Computed values

Formula & Space group & System & Functional & Result & experiment \\
\hline
wurtzite AlAs & - & uniaxially strained by -3.6% along [11-20] & DFT-PBEsol & cell parameter a 4.009 Å; c 6.625 Å; theoretical density 3.764 g/cc; average nearest-neighbor distance 2.433 Å; shortest As–neighbor distance in the first coordination shell 2.433 Å; longest As bond length in the first coordination shell 2.462 Å & unstrained AlAs (zincblende, F-43m): density 3.717 g/cm³ (300 K) \\
Sc2S2Se & I-4m2 & - & DFT (LDA) & cell parameter a 3.774 Å; c 16.01 Å; theoretical density 3.394 g/cc; average nearest-neighbor distance 2.476 Å & - \\
ordered Ge0.125Si0.875C & P3m1 & - & DFT-r2SCAN & cell parameter a 3.096 Å; c 20.28 Å; theoretical density 3.603 g/cc; average nearest-neighbor distance 1.891 Å; shortest Ge–neighbor distance in the first coordination shell 1.923 Å; longest Ge bond length in the first coordination shell 1.992 Å & - \\
SnCuAu2 & P-6m2 & - & DFT-PBEsol & cell parameter a 3.791 Å; c 6.243 Å; theoretical density 12.31 g/cc; average nearest-neighbor distance 2.647 Å & - \\
WSSe & - & sheet, uniaxial Δa/a0 = +4%, with a the shortest lattice vector & DFT-r2SCAN & cell parameter a 3.379 Å; lattice parameter b 5.561 Å; average nearest-neighbor distance 2.436 Å; z_max − z_min of the atomic positions 3.397 Å; shortest S–neighbor distance in the first coordination shell 2.390 Å; longest S bond length in the first coordination shell 2.432 Å & - \\
CuPt-ordered InGaSb2 & R3m & +2% uniaxial strain along [11-20] & DFT-PBEsol & cell parameter a 4.464 Å; c 21.86 Å; theoretical density 5.579 g/cc; average nearest-neighbor distance 2.695 Å; shortest In–neighbor distance in the first coordination shell 2.781 Å; longest In bond length in the first coordination shell 2.819 Å & - \\
ordered Ge0.5Si0.5SSe & C2 & C2 ordered phase, 67% dissimilar pairs & DFT-r2SCAN & cell parameter a 8.148 Å; lattice parameter b 9.108 Å; c 5.669 Å; theoretical density 3.533 g/cc; average nearest-neighbor distance 2.201 Å & - \\
Al2Ni3Pt3 & Pmmm & +1.6% equibiaxial strain in (001) & DFT-PBE & cell parameter a 3.700 Å; lattice parameter b 3.899 Å; c 7.451 Å; theoretical density 12.60 g/cc; average nearest-neighbor distance 2.591 Å; shortest Al–neighbor distance in the first coordination shell 2.561 Å & - \\